Simulation summary

## Hf2TiSe3Te3, isolated sheet, biaxial in-plane strain ε = +1%
r²SCAN results
work function φ: 5.05 eV

## SnSTe, isolated sheet, same cell size and shape as MoSTe
r²SCAN results
remark: doubtful
work function φ: 5.95 eV

## ZrCl, isolated sheet
LDA results
work function φ: 4.06 eV

## ZnIn2Te4, isolated sheet
PBE+D3 results
remark: doubtful
work function φ: 5.74 eV

## ordered TiSe0.25S1.75, isolated sheet, -1.5% uniaxial strain along the shortest lattice vector
LDA results
work function φ: 5.79 eV

## Re2S3Se, sheet
vdW-DF-cx results
remark: doubtful
work function φ: 4.42 eV

## Ga2SeTe2, sheet
LDA results
work function φ: 5.26 eV

## Cr2S2Se, isolated sheet
GGA-PBE results
work function φ: 5.14 eV

## SnHgTeSe, sheet, -0.75% uniaxial strain in its plane, at right angles to a shortest lattice vector
GGA-PBE results
remark: doubtful
work function φ: 4.57 eV

## NbMoS4, sheet
GGA-PBEsol results
work function φ: 6.05 eV

## WSe2, isolated sheet
LDA results
work function φ: 4.93 eV

## VAsBr, isolated sheet, biaxial in-plane strain ε = +1%
GGA-PBEsol results
remark: doubtful
work function φ: 4.12 eV